Calculated properties

monoclinic ordered Na0.5Li0.5AlO2 (C2/m) was studied in PBEsol, where its calculated smallest direct gap equals 5.592 eV.
β-Ge3N4 (started as P63) was studied in HSE06@PBE, where its calculated band gap equals 3.42 eV.
h-BN (+1% biaxial strain in the (0001) plane) was studied in HSE06@PBE, where its calculated band gap equals 4.73 eV. Measurements on unstrained BN (hexagonal, P63/mmc) find a band gap of 6.0 eV (direct).
Within PBEsol, orthorhombic NiPd5Ge3 (Amm2) (+1.2% uniaxial strain along [010]) is found to have a volume of 14.3 Å³ per atom.
rhombohedral ordered Al0.5In1.5O3 (R-3) (R3 order with 12% unlike pairs) was studied in SevenNet-0 (machine-learned potential), where its bulk modulus equals 164 GPa.
orthorhombic ordered Ge0.5Sn0.25Si0.25O2 (Immm) (-2.4% biaxial strain in the (010) plane) was studied in PBEsol, where its calculated band gap equals 2.41 eV.
Within PBEsol, trigonal Mn5Nb5Si6 (P31m) is found to have a magnetic moment of 0.57 μB per atom.
trigonal Nb2HfCN2 (P3m1) was studied in MACE-MPA-0 (machine-learned potential), where its volume equals 11.3 Å³ per atom.
Within MACE-MPA-0 (machine-learned potential), tetragonal NiPtFeMn (P4mm) (remark: not the ground state) is found to have a formation energy of -0.11 eV per atom.
cubic BiRbCs2F6 (Fm-3m) was studied in PBE, where its formation energy equals -2.64 eV per atom.
tetragonal SnTiSr2O6 (I4/m) (+1% biaxial strain in the (001) plane) was studied in PBEsol (remark: doubtful), where its hole mass (harmonic mean over directions) equals 1.701 m_e.
Ba6PtSnO2 (P4/mmm) was studied in SCAN (remark: doubtful: it includes the strain energy of another functional's geometry), where its formation energy equals -1.41 eV per atom.